diffusion of the interstitial H along the coincidence interface of NiAl(110) with Ru(0001), 8:15 surface unit cells, twist angle 30°, in-plane strain in Ru of -0.2% and -2.2% by RPBE (remark: the same calculation in r2SCAN missed its lab check; an idealized interface) => segregation energy relative to the same defect in bulk NiAl (negative = favourable) -0.60 eV